| compound | space group | functional | modulus of rigidity [GPa] | modulus of elasticity [GPa] |
|---|---|---|---|---|
| Co2Al | P-3m1 | DFT (r2SCAN) | 108 | 268 |